Crystal & Functional & Remark & ΦBn [eV] & ΦBp [eV] \\
\hline
AlSb (111)B contacted by Ag (111), fit 2 & r²SCAN+rVV10 with HSE06 band edges & this method failed a lab check: a barrier's change between two metals on one substrate & 0.699 & 0.855 \\
SrO (100) contacted by Co2Si (001) & r²SCAN+rVV10 with HSE06 band edges & this method failed a lab check: a barrier's change between two metals on one substrate & 1.32 & 3.45 \\
InF3 (10-11) contacted by ScPt (110) & r²SCAN+rVV10 with HSE06 band edges & this method failed a lab check: a barrier's change between two metals on one substrate & 0.135 & 6.30 \\
4H SiC (0001)B contacted by TaB2 (0001), fit 2 & r²SCAN+rVV10 with HSE06 band edges & this method failed a lab check: a barrier's change between two metals on one substrate & 0.684 & 2.46 \\